Compound  Case  Functional  Remark  ¹⁷O QCC (C_Q) [MHz]
glassy InGaZnO<sub>4</sub>  O atom (bonded to 2 Ga and 2 Zn; 3.72 Å from the defect) at interstitial H (charge -1; as H on metal; nearest metals In at 1.9 Å, Ga at 2.0 Å, Zn at 2.6 Å, Ga at 3.1 Å and Zn at 3.4 Å)  HSE06 on r2SCAN geometries  such values missed their lab check; a learned potential made the glass; usually not the lowest form at this charge  -2.88